Simulation summary

When the reaction Al* + 3 F* + 2 PMe3(g) → Al vacancy + AlF3(PMe3)2(g) at a top Al atom (originally bonded to 2 O and 2 F) on amorphous Al$_{2}$O$_{3}$ with 7.2 F/nm² (surface area of 1.11 nm² per cell) is calculated with ωB97M-V//r2SCAN+rVV10 (remark: not checked against measurements; one patch of a glass that a learned potential made; the surface is metastable, as it has a lower form), the overall energy of reaction per atom etched is 1.04 eV.
When the etch reaction AlF3(s) + 2 H(Me2amd)(g) → AlF(Me2amd)2(g) + 2 HF(g) (Me2amd = N,N'-dimethylacetamidinate) of AlF$_{3}$ (bulk) (R-3c) is calculated with rev-vdW-DF2//r2SCAN+rVV10 (remark: only r2SCAN+rVV10 has a lab check's verdict), the overall energy of reaction per atom etched is 3.08 eV.
When the etch reaction GaF3(s) + 2 HCl(g) → GaFCl2(g) + 2 HF(g) of GaF$_{3}$ (bulk) (R-3c) is calculated with r2SCAN+rVV10, the overall energy of reaction per atom etched is 2.13 eV.
We ran HSE06-D3(BJ)//r2SCAN+rVV10 on the reaction Zr* + 4 F* + C2H6(g) → Zr vacancy + ZrF3(C2H5)(g) + HF(g) at a top Zr atom (originally bonded to 6 F) on (100)-oriented β-ZrF$_{4}$ surface (surface area of 1.54 nm² per cell) (remark: r2SCAN+rVV10 missed its lab check on which materials etch) and found that its overall energy of reaction per atom etched is 5.42 eV.
We ran rev-vdW-DF2//r2SCAN+rVV10 on the reaction Y* + 3 F* + 2 HNMe2(g) → Y vacancy + YF(NMe2)2(g) + 2 HF(g) at a top Y atom (originally bonded to 8 F) on YF3(010) (1.66 nm² cell) (remark: r2SCAN+rVV10 missed its lab check on which materials etch) and found that its overall energy of reaction per atom etched is 8.35 eV.
When the reaction Zr* + 4 F* + 4 CH4(g) → Zr(CH3)4(g) + 4 HF(g) at the added Zr atom (originally bonded to 6 F) on β-ZrF$_{4}$(100) + 1 ZrF$_{4}$ unit (surface area of 1.54 nm² per cell) is calculated with HSE06-D3(BJ)//r2SCAN+rVV10 (remark: r2SCAN+rVV10 missed its lab check on which materials etch), the overall energy of reaction per atom etched is 11.15 eV.
We ran ωB97M-V//r2SCAN+rVV10 on the reaction Ga* + 3 F* + 2 Zn(C2H5)2(g) → Ga vacancy + GaF(C2H5)2(g) + 2 ZnF(C2H5)(g) at a top Ga atom (originally bonded to 3 F and 2 O) on surface-fluorinated β-Ga$_{2}$O$_{3}$(010), 11.6 F nm⁻² (surface area of 1.37 nm² per cell) (remark: r2SCAN+rVV10 missed its lab check on which materials etch; the surface is metastable, as it has a lower form) and found that its overall energy of reaction per atom etched is 4.01 eV.
When the reaction La* + 3 F* + DME(g) → La vacancy + LaF3(DME)(g) (DME = 1,2-dimethoxyethane) at a top La atom (originally bonded to 9 F) on LaF$_{3}$(0001) surface (surface area of 1.33 nm² per cell) is calculated with ωB97M-V//r2SCAN+rVV10 (remark: not checked against measurements), the overall energy of reaction per atom etched is 4.93 eV.
When the reaction Hf* + 4 F* + 2 HCl(g) → Hf vacancy + HfF2Cl2(g) + 2 HF(g) at a top Hf atom (originally bonded to 5 F and 1 O) on amorphous HfO$_{2}$ with 6.7 F/nm² (surface area of 1.19 nm² per cell) is calculated with r2SCAN+rVV10 (remark: this method missed its lab check on which materials etch; one patch of a glass that a learned potential made; the surface is metastable, as it has a lower form), the overall energy of reaction per atom etched is 4.68 eV.
We ran r2SCAN+rVV10 on the reaction Hf* + 4 F* + 3 Sn(acac)2(g) → Hf vacancy + HfF(acac)3(g) + 3 SnF(acac)(g) at a top Hf atom (originally bonded to 6 F) on a-HfF$_{4}$ (surface area of 1.39 nm² per cell) (remark: this method missed its lab check on which materials etch; one site of one small amorphous model) and found that its overall energy of reaction per atom etched is 2.00 eV.
We ran HSE06-D3(BJ)//r2SCAN+rVV10 on the etch reaction MgCl2(s) + Hacac(g) → MgCl(acac)(g) + HCl(g) of MgCl$_{2}$ (bulk) (R-3m) (remark: only r2SCAN+rVV10 has a lab check's verdict) and found that its overall energy of reaction per atom etched is 2.13 eV.
We ran r2SCAN+rVV10 on the reaction Sn* + 4 F* + SiI4(g) → Sn vacancy + SnF3I(g) + SiFI3(g) at a top Sn atom (originally bonded to 6 F) on SnF4(001) (1.65 nm² cell) (remark: this method missed its lab check on which materials etch) and found that its overall energy of reaction per atom etched is 3.24 eV.
When the reaction Hf* + 4 F* + 2 SiCl4(g) → Hf vacancy + HfF2Cl2(g) + 2 SiFCl3(g) at a top Hf atom (originally bonded to already come out onto the surface, 6.3 Å from its site, and has 6 F) on fluorine-terminated m-HfO$_{2}$($\bar{1}$11) with a F surface density of 18.3 nm⁻² (for a reconstructed variant of the surface, lateral cell area 1.31 nm²) is calculated with r2SCAN+rVV10 (remark: this method missed its lab check on which materials etch; the surface has many rebuilt forms, and lower ones may exist; the surface is metastable, as it has a lower form), the overall energy of reaction per atom etched is 2.13 eV.
When the reaction Ni* + 2 Cl* + N2H4(g) → Ni vacancy + NiCl2(N2H4)(g) at a top Ni atom (originally bonded to 5 Cl) on NiCl$_{2}$(10$\bar{1}$4) surface (surface area of 1.44 nm² per cell) is calculated with ωB97M-V//r2SCAN+rVV10 (remark: not checked against measurements), the overall energy of reaction per atom etched is 2.16 eV.